First-principles data

According to r2SCAN on HSE06 geometries, Mg on Al's site next to Zn on Al's site in wurtzite AlN (P63mc) (charge +1, spin 3/2, about C1 symmetry, nucleus: N with 3 Al at 1.88 to 1.92 Å and 1 Zn at 2.02 Å, 6.11 Å from the atom with the most spin) (remark: the ground state is unsure) has a ¹⁴N nuclear quadrupole coupling constant of 3.37 MHz and a net unpaired spin inside the atomic Voronoi polyhedron of 0.364 electrons.